{"formula": "beta-Si3N4", "sg": "P63/m", "case": "mercury at the silicon position (Hg_Si), total magnetization (μB): 1 for q = -3, 0 for q = -4", "xc": "HISS + one-dimensional multiphonon theory with HSE06 coupling", "remark": "it has rearranged away from the named sites; one charge is never the lowest (negative U); an unsure charge correction; other routes probably dominate; the repulsion is overstated; such values missed their lab check badly, and real capture can be far faster", "direct multiphonon electron capture cross-section at 300 K, charge state -3 [cm²]": 5.3e-24}
{"formula": "GaN", "case": "oxygen interstitial defect (O_i), total magnetic moment 1 μB for q = -1 and 0 μB for q = -2, metastable configuration at q = -1", "xc": "DD-r2SCAN + one-dimensional multiphonon theory with HSE06 coupling", "remark": "one charge is never the lowest (negative U); the carrier changes its orbital on the way; from an extrapolated curve; other routes probably dominate; depends on where the coupling is taken; such values missed their lab check badly, and real capture can be far faster", "direct NMP hole capture cross section, 300 K, charge state -2 [cm²]": 1.8e-20}
{"formula": "ordered Hf0.5Zr0.5O2", "sg": "Pc", "case": "gallium at the hafnium position (Ga_Hf), total magnetization (μB): 0 for q = -1, 1 for q = -2", "xc": "DD-r2SCAN + one-dimensional multiphonon theory with HSE06 coupling", "remark": "one charge is never the lowest (negative U); from an extrapolated curve; such values missed their lab check badly, and real capture can be far faster", "direct multiphonon electron capture cross-section at 300 K, charge state -1 [cm²]": 5.4e-19}
{"formula": "ferroelectric orthorhombic HfO2", "case": "hafnium vacancy defect (Vac_Hf), total magnetization (μB): 1 for q = -1, 0 for q = -2", "xc": "HSE06 + one-dimensional multiphonon theory", "remark": "the carrier changes its orbital on the way; from an extrapolated curve; near or past the s-wave limit, so it only shows fast capture; such values missed their lab check badly, and real capture can be far faster", "direct NMP hole capture cross section, 300 K, charge state -2 [cm²]": 2.5e-13, "direct NMP hole capture cross section, 150 K, charge state -2 [cm²]": 4.3e-13, "direct NMP hole capture cross section, 450 K, charge state -2 [cm²]": 1.8e-13, "hole capture coefficient Cp at 300 K by direct multiphonon capture, initial charge state -2 [cm³/s]": 1.5e-06, "local Arrhenius activation energy of the cross-section for capturing a hole at charge -2, near 300 K [eV]": -0.02}
{"formula": "alpha-quartz SiO2", "sg": "P3221", "case": "oxygen vacancy defect (Vac_O), total magnetization (μB): 0 for q = +2, 1 for q = +1", "xc": "HISS + one-dimensional multiphonon theory with HSE06 coupling", "remark": "one charge is never the lowest (negative U); the carrier changes its orbital on the way; one vibration describes it poorly; from an extrapolated curve; other routes probably dominate; such values missed their lab check badly, and real capture can be far faster", "direct multiphonon electron capture cross-section at 300 K, charge state +2 [cm²]": 5.4e-15}
{"formula": "3C-SiC", "sg": "F-43m", "case": "silicon vacancy defect (Vac_Si), total magnetization (μB): 1 for q = +1, 0 for q = 0", "xc": "r2SCAN + one-dimensional multiphonon theory with HSE06 coupling", "remark": "the same atoms are lower as another defect; may be a broken-symmetry spin state; the spin is unsure; one charge would lose its carrier to a band; depends on the cell's size; such values missed their lab check badly, and real capture can be far faster", "direct NMP hole capture cross section, 300 K, charge state 0 [cm²]": 4.8e-17}
{"formula": "diamond cubic Si", "sg": "Fd-3m", "case": "Fe on Si's site, net spin 3 μB at charge +1 and 4 μB at charge 0", "xc": "HISS + one-dimensional multiphonon theory with HSE06 coupling", "remark": "a lower electronic state was found; the spin is unsure; from an extrapolated curve; such values missed their lab check badly, and real capture can be far faster", "direct NMP hole capture cross section, 300 K, charge state 0 [cm²]": 1.9e-14}
{"formula": "α-Al2O3", "case": "aluminum vacancy defect (Vac_Al), total magnetization (μB): 1 for q = -2, 0 for q = -3", "xc": "HSE06 + one-dimensional multiphonon theory", "remark": "the carrier changes its orbital on the way; from an extrapolated curve; near or past the s-wave limit, so it only shows fast capture; depends on where the coupling is taken; such values missed their lab check badly, and real capture can be far faster", "direct NMP hole capture cross section, 300 K, charge state -3 [cm²]": 7.6e-14, "direct NMP hole capture cross section, 150 K, charge state -3 [cm²]": 1.3e-13, "direct NMP hole capture cross section, 450 K, charge state -3 [cm²]": 6.5e-14, "hole capture coefficient Cp at 300 K by direct multiphonon capture, initial charge state -3 [cm³/s]": 6.1e-07, "local Arrhenius activation energy of the cross-section for capturing a hole at charge -3, near 300 K [eV]": -0.01}
{"formula": "bixbyite In2O3", "sg": "Ia-3", "case": "vacancy of In, on the In site with 6 O neighbours at a mean 2.19 Å, net spin 3 μB at charge +2 and 2 μB at charge +1", "xc": "r2SCAN + one-dimensional multiphonon theory with HSE06 coupling", "remark": "the same atoms are lower as another defect; the spin is unsure; one charge would lose its carrier to a band; the host also self-traps holes; the repulsion is overstated; such values missed their lab check badly, and real capture can be far faster", "direct NMP hole capture cross section, 300 K, charge state +1 [cm²]": 2.6e-23}
{"formula": "ZnGaInO4", "sg": "P2/m", "case": "lithium at the zinc position (Li_Zn), no cation disorder, net spin moment per supercell 2 μB in charge state +1 and 1 μB in charge state 0", "xc": "DD-r2SCAN + one-dimensional multiphonon theory with HSE06 coupling", "remark": "from an extrapolated curve; such values missed their lab check badly, and real capture can be far faster", "direct NMP hole capture cross section, 300 K, charge state 0 [cm²]": 1.3e-14}
{"formula": "GaAs", "case": "arsenic vacancy defect (Vac_As), total magnetization (μB): 0 for q = +3, 1 for q = +2", "xc": "DD-r2SCAN + one-dimensional multiphonon theory with HSE06 coupling", "remark": "one charge is never the lowest (negative U); depends on where the coupling is taken; such values missed their lab check badly, and real capture can be far faster", "direct NMP hole capture cross section, 300 K, charge state +2 [cm²]": 8.1e-19}
{"formula": "ZnO", "case": "nitrogen at the oxygen position (N_O), total magnetization (μB): 2 for q = +1, 1 for q = 0", "xc": "DD-r2SCAN + one-dimensional multiphonon theory with HSE06 coupling", "remark": "one charge is never the lowest (negative U); from an extrapolated curve; near or past the s-wave limit, so it only shows fast capture; such values missed their lab check badly, and real capture can be far faster", "direct NMP hole capture cross section, 300 K, charge state 0 [cm²]": 3.7e-14}
{"formula": "monoclinic ZrO2", "sg": "P21/c", "case": "S on O's site, on the O site with 3 Zr neighbours at a mean 2.09 Å, net spin 0 μB at charge +2 and 1 μB at charge +1", "xc": "r2SCAN + one-dimensional multiphonon theory with HSE06 coupling", "remark": "it has rearranged away from the named sites; one charge is never the lowest (negative U); the carrier changes its orbital on the way; from an extrapolated curve; other routes probably dominate; such values missed their lab check badly, and real capture can be far faster", "direct multiphonon electron capture cross-section at 300 K, charge state +2 [cm²]": 1.2e-14}
{"formula": "β-Ga2O3", "sg": "C2/m", "case": "gallium vacancy defect (Vac_Ga), at the Ga site with 4 O neighbors (average distance 1.84 Å), spin moment 2 μB in the -1 charge state and 1 μB in the -2 charge state, with the -2 charge state in a metastable structure", "xc": "r2SCAN + one-dimensional multiphonon theory with HSE06 coupling", "remark": "one charge is never the lowest (negative U); the carrier changes its orbital on the way; the host also self-traps holes; from an extrapolated curve; other routes probably dominate; such values missed their lab check badly, and real capture can be far faster", "direct NMP hole capture cross section, 300 K, charge state -2 [cm²]": 2.7e-15}
{"formula": "hafnon (HfSiO4)", "case": "hafnium vacancy defect (Vac_Hf), total magnetization (μB): 1 for q = +1, 0 for q = 0", "xc": "HISS + one-dimensional multiphonon theory with HSE06 coupling", "remark": "near or past the s-wave limit, so it only shows fast capture; such values missed their lab check badly, and real capture can be far faster", "direct NMP hole capture cross section, 300 K, charge state 0 [cm²]": 3.5e-14}